Simulation summary

crystal	symmetry	system	theory	remark	result	experiment
B1 beryllium oxide	-	-	r2SCAN+U	-	magnetic moment 0.00 μB/atom	-
Ra4ZrTi2SnO12	R-3m, #166	start: r²SCAN, carriers: holes	G0W0@r2SCAN	-	assured density-of-states mass of the holes by G0W0 1.62 mₑ; complexity factor of the holes by G0W0 2.0; assured complexity factor of the holes by G0W0 2.0	-
BeAl2SiP4	I-4, #82	-	r2SCAN	-	volume 18.5 Å³/atom	-
Pt2Be2Tl	I4/mmm, #139	(114) surface	r2SCAN	perhaps lowered by a distortion	surface energy 0.37 J/m2	-
BeB2CN4	Pmn2_1, #31	-	HSE06	-	calculated least direct gap 7.19 eV; density 3.45 g/cm³; energy above competing phases 74 meV/atom	-
MgVO3	R3c, #161	-	r2SCAN	-	largest atomic moment 0.77 μB; magnetisation 0.24 T; lead of parallel spins over the best other order 23 meV per magnetic atom	-
K2BaBeI6	Cmc21	-	r2SCAN	-	formation energy -1.49 eV/atom	-
ZnTa2O6 (zinc tantalate)	P4_2/nmc, #137	-	r2SCANh, of the electrons alone, at long wavelengths	-	birefringence 0.074; refractive index 2.217	-
SrLa2O4	R-3m, #166	-	HSE06	-	calculated band gap 3.53 eV	-
ScZr6N8	Fm-3m	-	r2SCAN	-	shear modulus 170 GPa; Young's modulus 412 GPa	-
La3GaO6	R-3, #148	(21-31) surface	PBEsol	-	surface energy 0.74 J/m2	-
SnGeSe4	I-4, #82	wavelength: 470, thickness: 500, diameter: 20, bias: 1.2, gap: HSE06, bands: semilocal	HSE06, with r2SCAN's spin-orbit correction	-	calculated band gap in the photodiode 2.15 eV	-
KSrNi2H6	Fm-3m, #225	(211) surface	r2SCAN	-	work function 2.61 eV	-
Tl2BiInSe4	R-3m, #166	(01-18) surface	r2SCAN	-	surface energy 0.21 J/m2	-
MnS	P63/mmc	-	r2SCAN	-	largest atomic moment 4.24 μB; magnetisation 0.00 T; lead of parallel spins over the best other order -221 meV per magnetic atom	MnS (α, Fm-3m): ordered moment 5 μB (for Mn, low temperature, neutron diffraction)
Be2B2O5	Pbcn, #60	-	r2SCAN	-	shear modulus 151 GPa; Young's modulus 355 GPa	-
Pd6HfO8	Fm-3m, #225	-	r2SCAN	-	calculated band gap 1.32 eV	-
VW	Pm-3m, #221	(111) surface	r2SCAN	-	surface energy 3.53 J/m2	-
BaNb3O6	P-62m, #189	-	r2SCAN	-	formation energy -2.84 eV/atom	-
CaLa(PO4)F2	Cc, #9	-	r2SCAN	-	bulk modulus 98 GPa	-
Bi2O2(TeO3)	C2/c, #15	-	r2SCAN, of the electrons alone, at long wavelengths	-	refractive index 2.285; birefringence 0.078	Bi2O2(TeO3) (smirnite, Aem2): refractive index 2.35 (at 589 nm, least principal value)
Ba3ThTl2Pb6	P-3m1, #164	-	r2SCAN+rVV10	-	calculated band gap 0.00 eV	-
Hf2Te3	R-3, #148	-	r2SCAN+rVV10	-	spin polarisation of the current, negative for the minority spin 0.00 %; root-mean-square Fermi velocity 4.59 10⁵ m/s; lowest plasma frequency of any direction 0.78 eV; resistivity times mean free path 32.0 10⁻¹⁶ Ω m²; resistivity times mean free path, along the best axis 22.1 10⁻¹⁶ Ω m²; resistivity times mean free path, along the worst axis 300.9 10⁻¹⁶ Ω m²	-
TlBiSe2 (thallium bismuth selenide)	P-3m1, #164	-	r2SCAN+rVV10	-	shear modulus 19 GPa; Young's modulus 51 GPa	-
Lu3AsSeS	Imm2, #44	-	r2SCAN	-	bulk modulus 94 GPa	-
Sc4MgTiOs4	P4/m, #83	-	PBEsol	-	bulk modulus 146 GPa	-
Yb2OsH6	Fm-3m, #225	-	r2SCAN	-	bulk modulus 71 GPa	-
LaThBiTe	P4/nmm, #129	-	r2SCAN	-	magnetic moment 0.34 μB/atom	-
SnAs (tin arsenide)	Pnnm, #58	-	HSE06	-	calculated band gap 0.00 eV	-
Ga3AlN4	P-43m, #215	temperature: 300	r2SCAN	-	lattice thermal conductivity in its best direction at 300 K by the Boltzmann equation in r2SCAN 126.66 W/(m K); mean lattice thermal conductivity with one isotope of each element at 300 K by the Boltzmann equation in r2SCAN 140.48 W/(m K); share of the heat-carrying phonons' scattering that is by four-phonon collisions at 300 K by the Boltzmann equation in r2SCAN 2.8 %; free path beyond which half of the heat is carried at 300 K by the Boltzmann equation in r2SCAN 371.7 nm; lattice thermal conductivity along a at 300 K by the Boltzmann equation in r2SCAN 126.66 W/(m K); lattice thermal conductivity along b at 300 K by the Boltzmann equation in r2SCAN 126.66 W/(m K)	-
CaMg3Ge4As8	P-4, #81	-	r2SCAN+rVV10	-	volume 25.2 Å³/atom	-
Nb6NiAl	Pm-3, #200	-	r2SCAN	-	formation energy -0.13 eV/atom	-